First-principles data

| crystal | symmetry | functional | mean distance from the Te site to its 3 nearest neighbours [Å] |
|---|---|---|---|
| MoReTe4 | Cm, #8 | rev-vdW-DF2 | 2.746 |
| InTe | C2/m, #12 | PBE+D3(BJ) | 2.920 |
| SnMoTe4 | P2/m, #10 | r²SCAN+rVV10 | 2.867 |